Simulation summary

With a hydrogen-like model (on r²SCAN's band mass), we obtain for Br_S in ordered MgSe0.2S0.8 in R3m, No. 160 (remark: a hydrogen-like estimate) a HSE06 bromine donor ionization energy of 0.03 eV and a HSE06 energy separation between the deepest defect level and the nearest band edge of 0.03 eV.